First-principles data

transition-state theory on ωB97M-V//r²SCAN+rVV10 gives bis(ethylcyclopentadienyl)ruthenium adsorbed on a full inhibitor layer of (dimethylamino)trimethylsilane (bound by SiMe3(NMe2) + H* → SiC3H9* + C2H7N; 2.8 per nm²) on amorphous SiO2 with 4.1 OH per nm² (1.45 nm² cell) (remark: not checked against measurements; one patch of a glass that a learned potential made; the slab has a lower form; with estimated vibrations) a log10 of the rate constant of molecular desorption in s⁻¹ (150 °C) of 10.3, a log10 of the rate constant of molecular desorption in s⁻¹ (250 °C) of 11.8 and a log10 of the rate constant of molecular desorption in s⁻¹ (350 °C) of 12.8.